DFT results

We ran LDA on SnAs in P63/mmc and found that its near-Fermi-level density of states (DOS, window half-width ≈ 0.2 eV) is 0.222 states/eV per atom and its mean Fermi velocity ⟨vF⟩ is 6.279 10⁵ m/s.